Calculations on an O atom (neighbours Ga at 1.85 Å (which has 4 O), Ga at 1.87 Å (4 O), In at 2.12 Å (5 O); 2.42 Å from the defect) at an O vacancy (charge +2; the missing O was bonded to 2 In and 1 Ga; nearest metals Ga at 2.1 Å, In at 2.2 Å, In at 2.3 Å, In at 3.2 Å and Zn at 3.3 Å) in a-InGaZnO (In:Ga:Zn = 3:1:1) (broadening width 1 eV, energies corrected to reproduce the experimental peak in ZnO) with LAK with a full core hole on r²SCAN geometries (remark: such values missed their lab check; a learned potential made the glass; includes a lasting rearrangement of the glass) yield an oxygen K-edge XAS onset (0.25 Mb cross-section threshold) of 532.38 eV, a centroid energy of the O K-edge absorption spectrum between 528 and 548 eV of 538.48 eV and a position of the only O K-edge absorption peak of 535.3 eV.
Calculations on GeH4 adsorbed on W(110), with half a layer of O in threefold hollows (2×1) (coverage 0.88 per nm², intact) with vdW-DF2 (remark: not checked against measurements; at best metastable, as a reacted form is lower in r2SCAN+rVV10) yield an adsorption energy E_ads (negative = exothermic) of -0.23 eV.
Calculations on the etch step (*O)2SiF2 + HF(g) → (*O)SiF3 + *OH (HF breaking the Si-O back bond; once the site has reacted with 1 HF) on α-quartz SiO2(10-10) with 7.6 × 10¹⁴ vicinal silanols cm⁻² (cell area 1.31 nm²) with HSE06-D3(BJ)//r²SCAN+rVV10 with a CCSD(T) cluster correction (remark: not checked against measurements) yield an adsorption energy E_ads before reaction (negative = exothermic) of -0.70 eV and a relative energy of the product (separated reactants = 0) of -0.23 eV.
With r²SCAN, we obtain for the recoil ejection of AlO from the surface of surface obtained by adding 21.8 O atoms per nm² to bare Al(111) (AlO incl. shared ligands, outward surface-normal kick, 4 Al-Al, 3 Al-O, 2 O-Al surface bonds, Al 0.66 Å below the top atom, 0.83 nm² cell, 0 K) a mean Al-Al anchoring bond length, pre-kick of 2.79 Å, a mean length of its Al-O bonds to the surface before the kick of 1.77 Å, a mean length of its O-Al bonds to the surface before the kick of 1.83 Å, a length of the group's internal Al-O bond before the kick of 1.73 Å, a sum of Bader charges over the group's atoms prior to recoil of 0.76 e and a Bader effective charge of the struck aluminum atom before momentum transfer of 2.46 e.